DFT results

Cu2O(100) with 5.6 bridging OH per nm² (a model of copper's native oxide), MoCl5 adsorbed on a full inhibitor layer of (dimethylamino)trimethylsilane (bound by SiMe3(NMe2) + H* → SiC3H9* + C2H7N; 2.8 per nm²), less one molecule per cell,, 1.43 nm² cell by HSE06-D3(BJ)//r²SCAN+rVV10 (remark: not checked against measurements; its electronic state is in doubt) -> non-dissociative adsorption energy (negative if bound) -2.16 eV
elementary step chain-C6* → CCCC* + C2* on NiSi$_{2}$(111) (Si termination), chain-C6: a chain of bare carbon atoms by optB88-vdW//rev-vdW-DF2 (remark: not checked against measurements; the surface itself rearranges) -> Δ$_{r}$E for separately adsorbed species 1.29 eV
dissociative ionization of gas-phase SnClI by electron impact to give SnI⁺ + Cl + 2e⁻ by PBE0-D3(BJ)//ωB97X-D3(BJ) (remark: not checked against measurements) -> reaction threshold energy from thermochemistry at 0 K 10.83 eV
Ge-alloyed anatase TiO$_{2}$ with 1 Ge on the Ti sublattice per 16 formula units, stress-free, space group P-4m2, the ideal anatase cell's axes a ≤ b, single domain at 0 K and fixed strain by LDA (remark: the same calculation in r2SCAN+rVV10 missed its lab check) -> mean static dielectric constant ε$_{0}$ 39.1, ε$_{a}$(0) 45.9, b-axis static k value 45.9, zero-frequency relative permittivity for E ∥ c 25.5
polar orthorhombic (Pca21) ZrO$_{2}$, clamped to the polar phase's (111) plane at +1% biaxial strain, in its own lowest orientation by HSE06 on r²SCAN+rVV10 geometries (remark: not checked against measurements) -> calculated E$_{g}$ 5.50 eV
the reaction Si3H8* + Cl* → SiH3SiH2SiH2* + HCl* on Si-terminated Mo3Si(110) by r²SCAN+rVV10//rev-vdW-DF2 (remark: the same calculation in rev-vdW-DF2 missed its lab check) -> E$_{a}$ relative to separately adsorbed reactants 1.17 eV
S adsorbed on clean Ni(111), coverage 14.4 nm⁻², removal of one surface atom as Ni(g), 0.62 nm² cell by r²SCAN+rVV10 (remark: not checked against measurements; a rebuilt layer, which a real surface needn't reach; an upper bound; its electronic state is in doubt) -> E$_{removal}$ (easiest site found, any ligands from the surface) 4.78 eV
aqueous half-reaction [WO(OH)2(H2O)3]²⁺ + e⁻ ⇌ [WO(OH)2(H2O)3]⁺ by ωB97M-V/C-PCM//B3LYP-D4 with no outer waters and a literature proton hydration energy (remark: the same calculation in ωB97M-V/SMD missed its lab check) -> E° vs SHE 1.06 V
intrinsic (111) stacking fault in a random A1-type Cu$_{0.833}$Zn$_{0.167}$ solid solution, without segregation by r2SCAN (remark: this method missed its lab check) -> fault energy 6.7 mJ/m²
4H-SiC (P63mc) with Ge on 1.56% of the C sites (7.6×10²⁰ cm⁻³), periodic array of neutral dopants, site beside 4 Si (quasi-cubic), at the undoped r2SCAN lattice, site symmetry 3m, no spin-orbit coupling by TASK on r²SCAN geometries (remark: not checked against measurements; another form is close in energy, and other methods may prefer it) -> calculated lowest unoccupied minus highest occupied band energy in the doped supercell over the k-point set 2.457 eV
amorphous Ga-Zn oxide (Ga:Zn = 5:1), O atom (neighbours Ga at 1.83 Å (which has 3 O), Ga at 1.89 Å (5 O), Zn at 1.92 Å (4 O); 3.25 Å from the defect) at an O vacancy holding one H (charge 0; as H on metal; the missing O was bonded to 3 Ga; nearest metals Ga at 1.6 Å, Ga at 1.8 Å, Ga at 2.0 Å, Ga at 3.5 Å and Ga at 3.5 Å) by LAK on r²SCAN geometries (remark: not checked against measurements; a learned potential made the glass; the structure isn't a minimum in HSE06; this form is never the stable one in HSE06) -> one-third of the trace of the ¹⁷O hyperfine tensor -21.5 MHz, principal ¹⁷O hyperfine coupling constant of smallest magnitude -10.8 MHz, ¹⁷O HFC tensor principal value of intermediate magnitude -11.3 MHz, largest-magnitude principal value of the ¹⁷O hyperfine tensor -42.4 MHz
amorphous In-Ga-Zn oxide (In:Ga:Zn = 2:1:1), O atom (bonded to 1 In, 1 Ga and 2 Zn; 2.70 Å from the defect) at interstitial H (charge -1; as a hydroxyl; nearest metals Ga at 2.3 Å, Ga at 2.4 Å, Zn at 2.6 Å, Zn at 2.6 Å and Zn at 2.6 Å) by r2SCAN (remark: such values missed their lab check; a learned potential made the glass; it may ionize in a larger cell; metals trap two of the electrons, and in HSE06 such forms are almost never as stable as charge +1; the sign means little, as η is near 1) -> C_Q(¹⁷O) 3.81 MHz, EFG tensor asymmetry 0.95